Simulation summary

| Compound | Space group | Case | measured | Functional | Result |
|---|---|---|---|---|---|
| BaHg2P2 | P-3m1 | - | - | PBEsol | ρ 8.020 g/cm3; avg. NN distance rNN 2.734 Å; a 4.393 Å; unit cell dimension c 7.441 Å; mean bond length between the Hg site and its 4 nearest neighbours 2.673 Å |
| ordered Sn1.5Ge1.5N4 | R3 | - | - | PBE | ρ 6.023 g/cm3; avg. NN distance rNN 1.911 Å; a 10.19 Å; unit cell dimension c 6.313 Å; mean bond length between the Sn site and its 4 nearest neighbours 2.038 Å |
| SrSe2 | I4/mcm | - | - | PBEsol | ρ 5.082 g/cm3; avg. NN distance rNN 2.669 Å; a 6.351 Å; unit cell dimension c 7.958 Å; average Se-site bond length (first coordination sphere) 2.416 Å |
| rock-salt HfC | Fm-3m | (001) in-plane biaxial strain of +2% | unstrained HfC (cubic, Fm-3m): density = 12.76 g/cm³ (theoretical (fully dense)) | PBEsol | ρ 12.55 g/cm3; avg. NN distance rNN 2.285 Å; d_min(C–first shell) 2.285 Å; longest C bond length in the first coordination shell 2.349 Å; strain component in the direction normal to (001) -0.766 % |
| Sn2ScNbO6 | P4/mmm | - | - | PBE | ρ 5.768 g/cm3; avg. NN distance rNN 2.149 Å; a 4.069 Å; unit cell dimension c 8.195 Å; mean bond length between the Sc site and its 6 nearest neighbours 2.066 Å |
| MgPbZrHfO6 | I-4 | - | - | PBEsol | ρ 7.781 g/cm3; avg. NN distance rNN 2.145 Å; a 5.572 Å; unit cell dimension c 8.212 Å; mean bond length between the Mg site and its 8 nearest neighbours 2.495 Å |
| TeMoS6 | P4/mmm | - | - | PBE | ρ 2.885 g/cm3; avg. NN distance rNN 2.368 Å; a 6.995 Å; unit cell dimension c 4.893 Å; mean bond length between the S site and its 2 nearest neighbours 2.464 Å |
| NiMn2S4 | Fd-3m | - | - | PBE | ρ 4.447 g/cm3; avg. NN distance rNN 2.226 Å; a 9.607 Å; mean bond length between the S site and its 4 nearest neighbours 2.305 Å |